Calculated properties

With an optimally tuned hybrid with spin-orbit coupling, we obtain for LuYO3 (P6_3/mmc) a calculated band gap Eg of 5.7 eV.

Calculations on ordered BeTe0.5Se0.5 (I-42d) with DD-r²SCANH with spin-orbit coupling yield a calculated band gap Eg of 3.2 eV.

With HSE06, we obtain for Zn4In2O7 (P6_3/mmc) a calculated band gap Eg of 2.3 eV.

Calculations on w-boron nitride (P6_3mc) with HSE06 yield a calculated band gap Eg of 6.5 eV. In the lab, BN (hexagonal, P63/mmc) shows a band gap of 6.4 eV (approximate).